Calculated properties

formula, space group, method, result
KFe(SeO3)2, P-3m1, r2SCAN+U, density ρ 3.21 g/cm^3
CsHf3Bi5, P6/mmm, r²SCAN, density ρ 9.25 g/cm^3; energy relative to the most stable decomposition products -35 meV atom⁻¹; cohesive energy of the solid 3.79 eV/atom; density of states at the Fermi level 0.47 per eV per atom